In2AlPAs2 (I-4m2), (100) surface, 8.3 Å film by DFT-r2SCAN => electron affinity χ 3.89 eV
Mo₄GaGeC₂ (P-6m2, #187) by HISS => N(E) within ~0.2 eV of EF 0.393 states/eV per atom
fergusonite LuNbO₄, Cd dopant on a Lu site (Cd_Lu), site fraction 1/4 by DFT-PBEsol (remark: doubtful: the moment doesn't fit the electron count, so bands are partly filled on this k-mesh) => net μ_spin per cell 0.821 μB, largest local magnetic moment (spin contribution) 0.063 μB
Fr₂KYBr₆ (Fm-3m, #225), (110)-oriented surface, 16.5 Å thick film by PET-MAD-S 1.6+D3(BJ) (machine-learned potential) => specific surface energy 0.20 J m⁻²
PtIn₂ (Fm-3m, #225), Ru dopant on a Pt site (Ru_Pt), site fraction 1/8 by DFT-PBEsol => N(E) within ~0.4 eV of EF 0.424 states/eV per atom
UNi₄Zn (F-43m, #216), neutral vacancy on the Zn sublattice (V_Zn), 24-atom cell, μi = μi(pure element) by MACE-MPA-0 (machine-learned potential) => ΔEf 1.14 eV
YMn₂Ge₂ (I4/mmm, #139), neutral Ge self-interstitial (Geᵢ), 25-atom cell, μi = μi(pure element) by DFT-PBEsol => ΔEf 3.32 eV
Nb₃GaC (Cmcm, #63), Ti dopant on a Nb site (Ti_Nb) (14-fold site), site fraction 1/18 by optPBE-vdW (remark: doubtful: it includes the strain energy of another functional's geometry) => substitutional energy -0.35 eV
La₂Au₄Ag₃ (Fmmm, #69), (001)-oriented surface, 7.2 Å thick film by DFT-r2SCAN => average distance from each atom to its closest neighbor 2.913 angstrom, distance between the top and bottom atomic planes of the slab 4.876 angstrom, minimum nearest-neighbour distance 2.750 angstrom
Zn₈Se₄TeS₃ (R3m, #160) by SevenNet-0+D3(BJ) (machine-learned potential) => E_form -0.69 eV/atom
Ca₂RhIn₃ (P6₃/mmc, #194), (10-10)-oriented surface, 15.3 Å thick film by GAM (remark: doubtful: it includes the strain energy of another functional's geometry) => specific surface energy 0.59 J m⁻²
LaIrAl₂ (R3m, #160), (11-20)-oriented surface, 4.4 Å thick film by vdW-DF => N(E) within ~0.2 eV of EF 0.782 states/eV per atom
ZrO₂ (P4₂/nmc, #137) by DFT (LDA) => calculated width of the largest electronic gap close to EF 3.987 eV, calculated HOMO-LUMO gap 3.987 eV; vs experiment: band gap 5.8 eV (tetragonal)
Hf3VS4Se4 (Pm), sheet, 1 layer by DFT (LDA) => workfunction 5.85 eV
Ba₂LaCu₃O₇ (P4mm, #99), Br dopant on an O site (Br_O) (site 3 of 4), site fraction 1/28 by optB88-vdW => N(E) within ~0.4 eV of EF 0.376 states/eV per atom
Na₂SnI₃Cl (Amm2, #38) by TASK => electron effective mass m* 0.69 m_0
Au₅In (P2/m, #10), (110)-oriented surface, 11.4 Å thick film by r2SCAN+D3(BJ)+SOC (remark: doubtful: the cells may differ in a second way, such as a distortion that only some of them made, so their differences needn't come from the stated change) => workfunction 4.74 eV
NaLiZnTe₂ (P3m1, #156), Rb dopant on a Na site (Rb_Na), site fraction 1/9 by r2SCAN+D4 => calculated width of the largest electronic gap close to EF 1.396 eV, calculated HOMO-LUMO gap 1.396 eV
orthorhombic antiperovskite Ba₃GeO, (001)-oriented surface, 3.7 Å thick film by MACE-MPA-0 (machine-learned potential) => specific surface energy 0.41 J m⁻²
Sr₂OPo (P4/nmm, #129), (001)-oriented surface, 9.5 Å thick film by PET-MAD-S 1.6+D3(BJ) (machine-learned potential) => specific surface energy 0.36 J m⁻²
Sc₄Ru₃Fe (I4/mmm, #139), (100)-oriented surface, 4.5 Å thick film by DFT-r2SCAN => magnetization M 0.43 Bohr magnetons per atom
CsRbLi₂Mo₂O₈ (P3, #143) by MACE-MPA-0 (machine-learned potential) => V/N 19.8 A^3/atom
Sc₄PtAu₂Zn (R-3m, #166), (11-20)-oriented surface, 11.7 Å thick film by vdW-DF2 (remark: doubtful: it includes the strain energy of another functional's geometry) => specific surface energy 0.96 J m⁻²
MgY2ScC (P4/mmm), Hf substituting for Sc, 1 in 6 by DFT-r2SCAN => substitutional energy 0.07 eV
MgLa₂O₄ (Cmce, #64), (110)-oriented surface, 12.5 Å thick film by DFT (LDA) => calculated smallest valence-to-conduction band gap at the same k-point 3.269 eV
Zn₂Cl₃Br (Pmm2, #25), Sb dopant on a Zn site (Sb_Zn) (next to 2 Br and 2 Cl), site fraction 1/8 by mTASK => net μ_spin per cell 0.997 μB, largest local magnetic moment (spin contribution) 0.425 μB
Ti2MoAu (P4/mmm) by BLYP => calculated bandgap 0.00 eV
L12 Ni3Sn (Pm-3m), (111) surface, 6.4 Å film by DFT-r2SCAN => N(E) within ~0.2 eV of EF 1.259 states/eV per atom
Cu₂I₃ (Cc, #9), Zn dopant on a Cu site (Zn_Cu) (site 2 of 2), site fraction 1/12 by DFT-PBEsol => substitutional energy -1.08 eV
Au₆AgIn₂Sb (Cm, #8) by DFT-r2SCAN => N(E) within ~0.4 eV of EF 0.274 states/eV per atom
KInO₂ (P6₃/mmc, #194), (11-20)-oriented surface, 6.6 Å thick film by MACE-MPA-0+D3(BJ) (machine-learned potential) => specific surface energy 1.01 J m⁻²
ZrVS4 (Pc), (010) surface, 18.1 Å film by HSE03 => magnetization M 0.17 Bohr magnetons per atom